First-principles data

| formula | system | method | remark | result |
|---|---|---|---|---|
| W(110)-(2×1)-O (0.5 ML, threefold hollow sites) | reaction Ru(EtCp)2 → C14H17Ru* + H* (by C-H scission, with the H going to the surface's O; Ru(EtCp)2 = bis(ethylcyclopentadienyl)ruthenium), cell footprint 1.13 nm² | r2SCAN+rVV10 | - | dTS(H–O) of the bond formed in the reaction 1.87 Å; dTS(C–H) of the bond cleaved in the reaction 1.70 Å; lower limit of the transition-state imaginary frequency 335 cm^-1 |
| Ru(0001) surface with a full monolayer of hydrogen adsorbed at fcc sites | reaction Ru(tmm)(CO)3 → C7H5O3Ru* + H* (by C-H scission; Ru(tmm)(CO)3 = tricarbonyl(trimethylenemethane)ruthenium), 1.01 nm² supercell, gas pressure 10 Pa | transition-state theory on rev-vdW-DF2//r2SCAN+rVV10 | this method missed its lab check on sticking probabilities; another reaction may be faster; assumes that the H is carried off; with estimated vibrations | log10(net TOF / s⁻¹) at 150 °C, without competing reactions -19.7; log10(net TOF / s⁻¹) at 250 °C, without competing reactions -16.1; log10(net TOF / s⁻¹) at 350 °C, without competing reactions -13.7; log10(net TOF / s⁻¹) at 450 °C, without competing reactions -11.9 |
| NH/TiN(111) (1 ML, adsorbed at the next-layer N sites) | reaction Ru(dmbd)(CO)3 → Ru(dmbd)(CO)2* + CO (Ru(dmbd)(CO)3 = tricarbonyl(2,3-dimethylbutadiene)ruthenium), cell footprint 0.93 nm² | RPBE//r2SCAN+rVV10 | not checked against measurements; a product has no bond to the surface, and might desorb | ΔE_rxn (separated reactants → adsorbed products) 1.93 eV; energy of the separated products relative to the separated reactants 1.82 eV; energy cost of desorbing the volatile by-product -0.11 eV |
| a-HfO2 slab with 6.7 surface OH per nm² | reaction O-H* + MoCl5 → O-MoCl4* + HCl at a full inhibitor layer of trimethoxy(propyl)silane (bound by Si(nPr)(OMe)3 + H* → SiC5H13O2* + CH4O; 2.5 per nm²), 1.19 nm² supercell, gas pressure 10 Pa | transition-state theory on HSE06-D3(BJ)//r2SCAN+rVV10 | not checked against measurements; from a constrained structure, not a true saddle; its electronic state is in doubt; one patch of a glass that a learned potential made; other bonds change too; the true top may be higher; with estimated vibrations | log10(net TOF / s⁻¹) at 250 °C, without competing reactions -12.3; log10(net TOF / s⁻¹) at 400 °C, without competing reactions -10.0; log10(net TOF / s⁻¹) at 550 °C, without competing reactions -8.5 |
| pristine Cu(100) | HfCl4 adsorbed on a full inhibitor layer of butanethiol (bound by BuSH → C4H9S* + ½ H2; 5.9 per nm²), cell footprint 1.01 nm² | r2SCAN+rVV10 | - | shortest distance from the molecule's Hf to an inhibitor's H 2.85 Å; elevation of the precursor's Hf above the highest non-hydrogen atom of the undisturbed layer 3.2 Å; Bader charge of the adsorbate -0.05 e |
| amorphous Si3N4 with 4.3×10¹⁴ cm⁻² NH2 and 4.3×10¹⁴ cm⁻² NH | reaction N-H* + HfCl4 → N-HfCl3* + HCl at a full inhibitor layer of pinacolborane (bound by HBpin + H* → BC6H12O2* + H2; 1.7 per nm²), less one molecule per cell,, 1.16 nm² supercell, gas pressure 10 Pa | transition-state theory on rev-vdW-DF2//r2SCAN+rVV10 | not checked against measurements; its edge-sharing tetrahedra may be unusually reactive; one patch of a glass that a learned potential made; the slab has a lower form; with estimated vibrations | Arrhenius parameter Ea for the rate constant from the adsorbed state at 250 °C 0.81 eV; log k (base 10, k in s⁻¹) for the surface reaction from the adsorbed state at 250 °C 5.3; log10 of the backward rate constant (s⁻¹) at 250 °C 11.0; Arrhenius activation energy for desorption of the gaseous product at 250 °C 0.49 eV; log10 of the rate coefficient for desorption of the gaseous product in s⁻¹ at 250 °C 11.1; log10 of the fraction of impinging molecules that react at 250 °C 0.0 |
| amorphous SiO2 with 4.1 OH per nm² | reaction O-H* + LaCp3 → O-La(C5H5)2* + CpH (LaCp3 = tris(cyclopentadienyl)lanthanum) at a full inhibitor layer of (dimethylamino)trimethylsilane (bound by SiMe3(NMe2) + H* → SiC3H9* + C2H7N; 2.8 per nm²), less one molecule per cell,, 1.45 nm² cell | optB88-vdW//r2SCAN+rVV10 | not checked against measurements; one patch of a glass that a learned potential made; the slab has a lower form | energy of the transition state with respect to the separated reactants -0.62 eV; activation energy from the adsorbed state 0.66 eV; ETS(inhibited) − ETS(uninhibited), each at its best site 0.52 eV; ΔE_rxn (separated reactants → adsorbed products) -1.08 eV; energy of the separated products relative to the separated reactants -0.68 eV |
| pristine Mo(110) | reaction MoO2Cl2 → MoO2Cl* + Cl* at a full inhibitor layer of (dimethylamino)dimethyl(3,3,3-trifluoropropyl)silane (bound by SiMe2(C2H4CF3)(NMe2) → SiC7H15NF3* + ½ H2; 2.0 per nm²), less one molecule per cell,, 1.54 nm² supercell, gas pressure 10 Pa | transition-state theory on optB88-vdW//r2SCAN+rVV10 | not checked against measurements; with estimated vibrations | lg(rf / s⁻¹) per site, reverse reaction excluded, T = 400 °C 4.2 |